DFT results

Q: What does DFT-PBE give for monoclinic V₅Mo₃MnSn [Cm, no. 8]?
A: The volume is 14.5 Å³ per atom.

Task: estimate the DFT-r2SCAN result for trigonal CaEuBe₃O₅ [P3, no. 143].
Answer: volume 11.8 Å³ per atom